First-principles data

Formula  Space group  System  Functional  Remark  Result
PdH  Fm-3m  -  RPBE//rev-vdW-DF2  not checked against measurements; counts from a falsely ferromagnetic state of an element; has imaginary modes  harmonic-phonon reaction free energy for formation from solid Pd and H₂ gas (200 °C, 1 bar) 0.025 eV per atom; harmonic-phonon reaction free energy for formation from solid Pd and H₂ gas (300 °C, 1 bar) 0.035 eV per atom; harmonic-phonon reaction free energy for formation from solid Pd and H₂ gas (400 °C, 1 bar) 0.045 eV per atom
hexagonal Al3 Zr4  P6/mmm  Zr monovacancy  RPBE  the same calculation in r2SCAN missed its lab check on diffusion in compounds  migration energy along the c axis 0.26 eV; Ea of diffusion along [001], formation energy included, stoichiometric material at 300 °C 2.29 eV
Me3Al on the unpassivated Al(111) surface  -  coverage 0.91 per nm², intact  vdW-DF2  the same calculation in r2SCAN+rVV10 missed its lab check  ΔE_ads relative to ½ Al2(CH3)6(g) -0.24 eV
non-polar orthorhombic (Pbcn) HfO2 with La on 12.5% of the cation sites and F on 6.25% of the anion sites  -  stress-free, one quasi-random Hf28La4O60F4 cell  HSE06 on r2SCAN+rVV10 geometries  not checked against measurements  relative energy (polar Pca2_1 phase = 0) -15.8 meV per formula unit
Ti_6 on O-terminated TiN(111), O filling every site of the next N layer  -  lowest form found, unreacted with the surface  RPBE  the same calculation in r2SCAN+rVV10 missed its lab check; its magnetic state differs between methods; an idealized termination  energy gain per atom on clustering of isolated adatoms (positive if clustering is favorable) -0.93 eV; formation energy per atom relative to the bulk metal 0.61 eV; binding energy per atom relative to free atoms (positive = bound) 4.20 eV
a free-standing (101) film of 6 cation layers cut from rutile (P42/mnm) SnO2  -  with 1 HCl taken up on each face per 27 Å² cell  r2SCAN+rVV10  not checked against measurements  mean cation–chlorine bond length for 1-fold coordinated surface chlorine 2.41 Å; average Bader charge of surface Cl bonded to 1 cation -0.58 e; mean bond distance from surface O to its 2 nearest-neighbor cations 1.97 Å; mean Bader charge qB of μ_2-O at the surface -1.22 e; mean bond distance from surface O to its 3 nearest-neighbor cations 2.09 Å; mean Bader charge qB of μ_3-O at the surface -1.28 e
clean RuAl(110)  -  surface Ru atom (bonded to 6 Al and 4 Ru, and to C of the adsorbate; 0.1 Å above the adsorbate-free surface's top heavy atom; Ru-Al 2.53 to 2.67 Å, Ru-Ru 2.93 to 3.08 Å, Ru-adsorbate C 1.87 Å) beside reacted W(CO)6 (split into C4O4W (on Al and Ru) and 2 × CO (on Ru)), coverage 1.00 per nm²  RPBE ΔSCF on r2SCAN+rVV10 geometries  its lab check passed, but had no case like this; its calibration, in a metal, may not carry over; other products may be lower  ruthenium 3d5/2 electron binding energy below the Fermi level after calibration against a single experimental peak 279.26 eV
a free-standing (101) film of 5 cation layers cut from tetragonal (P42/nmc) HfO2  -  indexed on a 3.6 × 3.6 × 5.2 Å cell, with 4 H2O taken up on each face per 45 Å² cell  one-shot HSE06 on r2SCAN+rVV10 orbitals and geometries  not checked against measurements; it may have no barrier to the lower form; some molecules are loosely bound and turn easily; sensitive to the arrangement of H; only metastable; the k-mesh can miss a band edge  E_vac − E_VBM at the surface with the higher E_vac 6.66 eV; ionisation energy on the lower-vacuum-level side 6.42 eV; electron affinity Eea of the termination with the higher vacuum energy 0.69 eV; electron affinity (E_vac − EC), lower-E_vac surface 0.45 eV; calculated E_gap (counting any surface states) 5.97 eV
decomposition of surface-bound CF₂O to surface-bound CFO and fluorine adatom on Cu(111)  -  -  harmonic transition-state theory on RPBE//rev-vdW-DF2  -  log10(kf/s⁻¹) at 200 °C 0.2; log10(kf/s⁻¹) at 300 °C 2.1; log10(kf/s⁻¹) at 400 °C 3.4; log10 of the reverse rate constant in s⁻¹ at 300 °C, per site at unit coverages 4.3; log10 γ at 300 °C, γ = reaction probability per gas-surface collision -14.0
hydroxylated monoclinic ZrO2(-111), with 4.5 bridging OH per nm²  -  tetrakis(dimethylamido)hafnium adsorbed on a full inhibitor layer of bis(dimethylamino)dimethylsilane (bound by SiMe2(NMe2)2 + H* → SiC4H12N* + C2H7N; 2.3 per nm²), less one molecule per cell,, 1.33 nm² cell  transition-state theory on HSE06-D3(BJ)//r2SCAN+rVV10  not checked against measurements; with estimated vibrations  Arrhenius activation energy of molecular desorption at 250 °C 2.01 eV; log10 k_des (k_des in s⁻¹) for desorption of the intact molecule at 150 °C 1.2; log10 k_des (k_des in s⁻¹) for desorption of the intact molecule at 250 °C 5.8; log10 k_des (k_des in s⁻¹) for desorption of the intact molecule at 350 °C 8.9
Hi• bound to lattice nitrogen at the (213̄0) 180° domain boundary of wurtzite AlN  -  an IDB* with a kink every 2½ cells, whose step moves those kinks, charge +1, one defect per 82 Å² of wall  HSE06 on r2SCAN+rVV10 geometries  not checked against measurements; the defect partly reverses its neighbours; uncorrected for its images' field, which can attract the wall  ΔE‡ of the domain-wall step through the defect, easier direction 0.792 eV; domain-wall step barrier through the defect, harder direction 0.795 eV; overall barrier to wall passage through the defect, lower-barrier direction 1.571 eV; overall activation energy for the domain wall to cross the defect, harder direction 1.672 eV
In₂O₃ in the amorphous state  -  In atom (bonded to 5 O; 3.61 Å from the defect) at an O vacancy (charge +2; the missing O was bonded to 4 In; nearest metals In at 2.3 Å, In at 2.5 Å, In at 2.5 Å, In at 2.6 Å and In at 3.1 Å)  r²SCAN  not checked against measurements; a learned potential made the glass; without the cell's charged background, about 0.2 eV higher per unit of positive charge; with the core hole its sign may differ  initial-state indium 1s core-electron binding energy minus its mean value in the film without defects 0.36 eV; defect-induced initial-state shift in the In 1s binding energy of the same atom 0.08 eV
Pu2C3-type La₂C₃  -  r2SCAN structure  r2SCAN + Boltzmann transport with a constant mean free path  this method missed its lab check; the bands' parts of the mean Hall coefficient nearly cancel, so unequal scattering could change even its sign  weak-field ordinary Hall coefficient at 295 K -3.14 ×10⁻¹⁰ m³/C
chlorine-passivated Si(111) surface with one Cl per outermost Si atom  -  surface Cl atom (bonded to Si; level with the surface's top heavy atom; one of 9 alike)  PBEsol ΔSCF on r2SCAN+rVV10 geometries  -  Cl 2p3/2 CEBE (vs. vacuum, calibrated to one measured line) 204.39 eV
2H-MoTe2 (P63/mmc) with Ta on 3.12% of the Mo sites (4.1×10²⁰ cm⁻³)  -  bulk layered crystal, periodic array of neutral dopants, at the undoped r2SCAN+rVV10 lattice, no spin-orbit coupling  TASK on r2SCAN+rVV10 geometries  not checked against measurements; the sampled k-points may miss some valleys  penetration of the Fermi level into the valence band of the impurity-free host with as many holes in a uniform negative background 0.114 eV
zinc-blende Si₀.₅Ge₀.₅  -  vacancy–C complex (V_{Si}–C_{Si}), an ordered alloy, net spin 0 μB at charge 0 and 1 μB at charge -1  DD-r2SCAN  the same atoms are lower as another defect; the spin is unsure; a lower electronic state was found; from an extrapolated curve; such barriers missed their lab check, and real ones can be far lower  classical activation energy for hole capture at charge -1, from the CC diagram 0.05 eV